{"compound": "ordered Sb2Se2.5S0.5", "system": "2D form", "method": "PBE+D3", "remark": "doubtful: it includes the strain energy of another functional's geometry", "energy of mixing from Sb2Se3 and Sb2S3 as such sheets [meV/atom]": -5.152}